DFT results

## Be-doped rock-salt MgO (8 Be replacing Mg in 16 formula units), 1 SQS cell, unstressed, sp. gr. P1, apc ≤ bpc ≤ cpc, monodomain, 0 K, const. strain
LDA results
remark: the same calculation in r2SCAN+rVV10 missed its lab check; the rock-salt cell is probably only metastable; r2SCAN+rVV10 misses the rise in permittivity seen in real (Be,Mg)O films
mean static permittivity: 12.7
static permittivity along a: 15.4
static permittivity along b: 10.3
static permittivity along c: 12.3

## NiSi [Pnma], free-standing 1.17 nm thick (010) film, 7 atomic layers
PBEsol on rescaled r2SCAN geometries results
remark: this method missed its lab check on elements' work functions
work function: 4.83 eV

## Zn–O bond scission in Zn(OH)(H₂O)₂–OZn(OH)(H₂O)₂ by the HF₂⁻ ion in water (cluster model of In-, Ga-, Zn- or Sn-based oxides like IGZO or ITO), 3 additional explicit water molecules, 1 M etchant, pathway in which the metal first binds the incoming group
ωB97M-V/SMD//B3LYP-D4 results
remark: this method missed its lab check; the metal has fewer neighbors than in many solids, so may react far more easily than its film; the metal may hold too few waters; ωB97M-V's barriers on metals are below measured ones; forms with a further bridge, which can be much lower, were left out
Gibbs energy barrier at 25 °C (largest rise from the reactants or any minimum reached first, even off the path): 45.4 kJ/mol
log10 of the Eyring rate per bond in s⁻¹ (25 °C, 1 mol/L of etchant): 4.8

## substitutional Ge at the Mo site 5.0 Å below the Si-terminated (112) surface of tetragonal MoSi₂
rev-vdW-DF2 results
remark: this method missed its lab check on pure metals
substitution energy (Ge taken from solid Ge, Mo returned to solid Mo): 4.39 eV

## the gas-phase reaction Nb(tBu)F4 → NbF4 + tBu
CCSD(T)//PBE0-D3(BJ) results
remark: not checked against measurements
bond dissociation enthalpy at 298 K: 209.8 kJ/mol

## bare Ru(0001), reaction Hf(OtBu)4 → C16H35HfO4* + H* (by C-H scission; Hf(OtBu)4 = tetrakis(tert-butoxo)hafnium) at a full inhibitor layer of butanal (bound by butanal → C4H7O* + ½ H2; 3.8 per nm²), less one molecule per cell,, 1.57 nm² cell
optB88-vdW//r2SCAN+rVV10 results
remark: not checked against measurements
transition-state energy (relative to the separated reactants): -0.26 eV
activation barrier (from the adsorbed state): 1.30 eV
shift of the transition-state energy by the inhibitor (inhibited less uninhibited surface, each at its best site): 1.46 eV
reaction energy (from the separated reactants to the adsorbed products): -0.86 eV

## Al₂O₃ on the As-terminated (001) face of In₀.₅Ga₀.₅As, As atom (bonded to 2 Ga at 2.48 Å and 2 In at 2.63 to 2.70 Å; 3.6 Å from the defect's centre; 4.0 Å into the In0.5Ga0.5As from the interface) at O on As's site with added H (charge 0; 4.4 Å into the In0.5Ga0.5As from the interface) in a stack
HSE06 ΔSCF results
remark: atoms' shifts narrowly missed their lab check; one small model of the interface; the alloy is an ordered stand-in
core-level As 3d binding-energy shift (relative to the same atom without the defect): 0.02 eV

## thermal ALD of Rh on Rh(111) from Rh(EtCp)(cod), then NH3, then H2, doses: 10 Pa for 2 s then 100 Pa for 10 s then 100 Pa for 10 s, with 5 s purges, cod: 1,5-cyclooctadiene
a mean-field microkinetic model on rev-vdW-DF2 (worse than guessing on published processes) results
remark: this model missed its lab check; the model has no sink for the precursor's carbon, so any that stays limits growth; no sign that the precursor is stable; rests on which adsorbates are assumed to crowd each other; the precursor may go on decomposing, so the real window may end far lower; the film may be impure; the window has gaps
highest temperature of the ALD window (scanned from 50 to 400 °C): 400 °C

## neutral As atom interacting with a neutral Mo atom in vacuum, minimum-energy electronic state among those found
scalar-relativistic r2SCAN results
highest occupied orbital energy (1.3 Å apart): -3.80 eV
highest occupied orbital energy (1.4 Å apart): -3.85 eV
highest occupied orbital energy (1.5 Å apart): -4.22 eV
highest occupied orbital energy (1.6 Å apart): -4.50 eV
highest occupied orbital energy (1.8 Å apart): -4.88 eV
highest occupied orbital energy (2 Å apart): -5.12 eV

## CNMe adsorbed on bare Cu(111), coverage 1.14 per nm², intact
rev-vdW-DF2 results
shortest bond from adsorbate C to surface Cu: 1.97 Å

## an O vacancy near the interface of orthorhombic Hf0.5Zr0.5O2(100) on amorphous SiO2, 1.8 Å into the orthorhombic Hf0.5Zr0.5O2 from interface 2, at a site bonded to 1 Hf + 2 Zr
HSE06 results
remark: one site in one model; not converged with the cell's size; this method missed its lab check; includes rebonding
vertical level above valence band of orthorhombic Hf0.5Zr0.5O2 (charge +2 to +1): 5.41 eV
relaxation energy after the vertical transition (charge +2 to +1): 1.62 eV
vertical level above valence band of orthorhombic Hf0.5Zr0.5O2 (charge +1 to +2): 2.26 eV
relaxation energy after the vertical transition (charge +1 to +2): 1.53 eV
mass-weighted displacement ΔQ between the charge states (+2/+1): 8.4 amu^½ Å

## initially clean α-Al₂O₃(0001) surface after adsorption of 7.3 HBr molecules per nm², 1.37 nm² slab cell
r2SCAN+rVV10 results
remark: a rebuilt layer, which a real surface needn't reach
mean Bader charge before the modification (surface O bonded to 1 H of the added atoms): -1.71 e
mean Bader charge after the modification (surface O bonded to 1 H of the added atoms): -1.51 e
mean length of the intact back bonds to Al before the modification (surface O bonded to 1 H of the added atoms): 1.804 Å
mean length of the intact back bonds to Al after the modification (surface O bonded to 1 H of the added atoms): 1.948 Å

## an isolated pair of neutral Fe and Co atoms, lowest electronic state found, head-on collision, by centre-of-mass energy
scalar-relativistic LDA results
remark: not checked against measurements
distance of closest approach (at 1000 eV): 0.516 Å
distance of closest approach (at 3000 eV): 0.3641 Å

## Cu at the Σ3 [11̄0] symmetric tilt grain boundary with (111) boundary plane in bcc Mo, substitutional (Mo replaced), solute loading 2.91 atoms per nm²
PBEsol + Landauer transport results
remark: the same calculation in r2SCAN missed its lab check on pure metals' clean boundaries; may not be converged
specific resistance added to the clean boundary's: 0.013 fΩ m²
specific resistance: 0.786 fΩ m²
mean electron reflection probability: 49.6 %
Landauer conductance per area: 0.6309 ×10¹⁵ S/m²

## gaseous SiCpF, name: (cyclopentadienyl)fluorosilicon
binary-encounter-Bethe (BEB) theory on Hartree-Fock orbitals with an ωB97M-V threshold results
remark: not checked against measurements
total electron-impact ionization cross section at 70 eV: 14.4 Å²
total electron-impact ionization cross section at 100 eV: 14.1 Å²
total electron-impact ionization cross section at 200 eV: 11.2 Å²
total electron-impact ionization cross section at 500 eV: 6.63 Å²
total electron-impact ionization cross section at 1000 eV: 4.04 Å²

## gas-phase fragmentation [SnCl(NH₂)]⁺ → [SnCl]⁺ + NH₂
ωB97M-V//ωB97X-D3(BJ) results
remark: not checked against measurements
dissociation energy at 0 K: 1.37 eV